Computed values

compound	space group	system	method	remark	result
Zn4Sn2SeS3Cl8	P2/c	-	r²SCAN+rVV10	-	ΔHf -1.1 eV atom⁻¹
WO2 (tungsten oxide)	P212121	temperature: 300, grain: 50	Boltzmann equation in r²SCAN+U	-	average phonon linewidth-to-frequency ratio at 300 K from the Boltzmann transport equation with r2SCAN+U 0.50 %; wave-like tunneling fraction of the lattice thermal conductivity at 300 K from the Boltzmann transport equation with r2SCAN+U 2.21 %
Pd4Be7Si	P-3m1	-	anisotropic Eliashberg theory in PBEsol	-	superconducting transition temperature from anisotropic Eliashberg theory 1.3 K
aragonite CaCO3	-	-	r2SCAN	-	calculated direct band gap 4.90 eV
Sr2CaSbO6	P21/c	-	Meep, on r²SCAN	-	wire-grid polarizer extinction ratio at 193 nm 11.5 dB; WGP transmission T (λ = 193 nm) 52 %
rhombohedral AgBiSe2	R-3m	-	r²SCAN+rVV10	-	net spin moment 0.0 μB per atom
Mg3BiSb5 (magnesium bismuth antimonide)	I212121	-	r²SCAN+rVV10	-	atomic volume 31 A^3/atom
MgCdGeO4	P4122	carriers: electrons	HSE06 with spin-orbit coupling where it matters	-	electron band mass 0.30 mₑ
BiBO3	Cc	-	HSE06	-	ΔHf -1.9 eV atom⁻¹
YSiS	P3m1	-	PBEsol	-	bulk modulus B0 99 GPa
Na3CaFe2(PO4)3	R-3c	-	r²SCAN+U, with HSE06's ε∞	-	highest phonon frequency at Γ with the non-analytical term correction 1194 cm⁻¹
LiZrAs (lithium zirconium arsenide)	P63/mmc	-	r2SCAN	-	atomic volume 16 A^3/atom
RbAl3GeSb2	Ama2	-	HSE06	-	atomic volume 30 A^3/atom
LaBiMgSiO6	P21	-	HSE06	-	ΔHf -2.6 eV atom⁻¹
ZnIn3SnP5 (zinc indium tin phosphide)	C222	-	HSE06	-	calculated direct band gap 1.36 eV
Sc2HO	I41/amd	-	r2SCAN	-	ΔHf -1.7 eV atom⁻¹
Ag2ZnO2 (silver zinc oxide)	P41212	temperature: 300	r2SCAN	-	κph ∥ c (300 K, BTE, r2SCAN) 3.41 W m⁻¹ K⁻¹
Be2PH	I-42d	(103) face	r2SCAN	perhaps lowered by a distortion	specific surface energy 0.1 J/m²
V13O16 (vanadium oxide)	Cm	-	r2SCAN	-	atomic volume 10 A^3/atom
Nb2Ni intermetallic	I4/mcm	(312) face, treated as non-magnetic	r2SCAN	-	vacuum work function 4.2 eV
LaRh2B2 (lanthanum rhodium boride)	Fddd	spin-orbit: if heavy	isotropic Eliashberg theory in r²SCAN	-	isotropic Migdal–Eliashberg critical temperature 1.0 K
N2S4O2	P-1	-	r²SCAN+rVV10	-	bulk modulus B0 12 GPa
Mn6Al5Si6 (manganese aluminum silicide)	I4mm	-	r²SCAN+rVV10	-	net spin moment 0.1 μB per atom
Ba3ScTe5	P63/mcm	-	r²SCAN+rVV10	-	ΔHf -1.8 eV atom⁻¹